Simulation summary

Au2Cu (P4/nmm); OFR2; theoretical bandgap energy 0.00 eV
In₄P₂AsSb (P3m1); DFT (r2SCAN); lowest Γ-point phonon frequency excluding acoustic modes (imaginary reported as negative) 31.86 1/cm
Cs₂Bi₂O₅ (P1), uniaxial [100] strain of -2.25%, laterally clamped; BEEF-vdW; total energy per atom referenced to zero strain 3.397 meV atom⁻¹; uniaxial stress σ (positive in tension) -1.780 GPa
MgPb₂SSe₂ (P-3m1); DFT-LDA; theoretical bandgap energy 0.51 eV